Simulation summary

Crystal & Symmetry & Functional & Result & lab value \\
\hline
potassium sulphate & I4/mmm & DFT-HSE06 & crystallographic density Dx 3.299 g/cc; avg. NN distance rNN 1.940 Å; lattice constant a 3.720 Å; c 12.68 Å; average S-site bond length (6 nearest neighbors) 1.748 Å & K2SO4 (Pnma): density 2660 kg/m³ (323 to 373 K) \\
SbNSe & P21/c & rVV10 & crystallographic density Dx 3.744 g/cc; avg. NN distance rNN 2.107 Å; lattice constant b 4.804 Å; c 9.293 Å; interaxial angle β in the conventional cell 98.41 °; mean separation ⟨d⟩ between selenium and its 2 closest neighbors 2.660 Å & - \\
CuZr2N & R3m & DFT-r2SCAN & crystallographic density Dx 6.985 g/cc; avg. NN distance rNN 2.395 Å; lattice constant a 3.252 Å; c 20.25 Å; average Cu-site bond length (12 nearest neighbors) 3.033 Å & - \\
CsKNaAu3Bi2 & R3m & DFT-HSE06 & crystallographic density Dx 7.762 g/cc; avg. NN distance rNN 3.082 Å; lattice constant a 6.245 Å; c 22.88 Å; mean separation ⟨d⟩ between sodium and its 14 closest neighbors 3.708 Å; mean separation ⟨d⟩ between potassium and its 14 closest neighbors 3.724 Å & - \\
Li2PbGeTeS2Se & Cm & DFT-HSE06 & crystallographic density Dx 4.939 g/cc; avg. NN distance rNN 2.449 Å; lattice constant a 8.225 Å; lattice constant b 9.318 Å; c 6.338 Å; interaxial angle β in the conventional cell 128.6 ° & - \\
Ag2AuTlTiTe4 & P-42m & DFT-HSE06 & crystallographic density Dx 6.407 g/cc; avg. NN distance rNN 2.756 Å; lattice constant a 6.864 Å; c 6.466 Å; average Te-site bond length (4 nearest neighbors) 2.778 Å & - \\
AlZn & I41/amd & DFT-r2SCAN & crystallographic density Dx 4.996 g/cc; avg. NN distance rNN 2.786 Å; lattice constant a 3.941 Å; c 7.907 Å; average Zn-site bond length (12 nearest neighbors) 2.790 Å & - \\
Hf2AgNi & Amm2 & DFT-r2SCAN & crystallographic density Dx 12.11 g/cc; avg. NN distance rNN 2.673 Å; lattice constant a 4.253 Å; lattice constant b 3.264 Å; c 10.35 Å; average Ag-site bond length (9 nearest neighbors) 2.802 Å & - \\
Nb3Pt4 & I4/mmm & DFT-r2SCAN & crystallographic density Dx 15.15 g/cc; avg. NN distance rNN 2.727 Å; lattice constant a 3.381 Å; c 20.31 Å; average Nb-site bond length (first coordination sphere) 2.952 Å & - \\
NaMg2AlTe4 & I-42m & DFT-r2SCAN & crystallographic density Dx 3.726 g/cc; avg. NN distance rNN 2.719 Å; lattice constant a 6.737 Å; c 11.96 Å; average Te-site bond length (4 nearest neighbors) 2.819 Å & - \\
ordered Ga0.875Al0.125N & R3m & DFT-r2SCAN & crystallographic density Dx 5.782 g/cc; avg. NN distance rNN 1.935 Å; lattice constant a 3.169 Å; c 62.11 Å; average N-site bond length (4 nearest neighbors) 1.941 Å & - \\
MgCd2Se2Te & Imm2 & DFT-r2SCAN & crystallographic density Dx 4.910 g/cc; avg. NN distance rNN 2.635 Å; lattice constant a 4.413 Å; lattice constant b 13.18 Å; c 6.219 Å; average Cd-site bond length (4 nearest neighbors) 2.709 Å & - \\